Computed values

We ran RPBE on Ta at the Σ5(001) twist GB in fcc Ir (solute coverage of 1.35 nm⁻²) (remark: the same calculation in r2SCAN missed its lab check) and found that its min. E_seg, E(most stable segregation site) − E(most stable site in bulk Ir) is -0.23 eV.